Calculated properties

Formula & System & Method & Remark & ΔV (electrostatic potential averaged over atomic sites, layer 2 − layer 1, counted from the bottom) [mV] & ΔV (electrostatic potential averaged over atomic sites, layer 3 − layer 2, counted from the bottom) [mV] & ΔV (electrostatic potential averaged over atomic sites, layer 4 − layer 3, counted from the bottom) [mV] & ΔV (electrostatic potential averaged over atomic sites, layer 5 − layer 4, counted from the bottom) [mV] & ΔV (electrostatic potential averaged over atomic sites, layer 6 − layer 5, counted from the bottom) [mV] \\
\hline
6-layer MoS$_{2}$ in the AbA–BcB–CaC–AbA–CaC–AbA stacking order (bottom to top) & stacking listed bottom to top, anions in uppercase & optB86b-vdW & not checked against measurements & -50.3 & -59.3 & -57.9 & 56.5 & -65.3 \\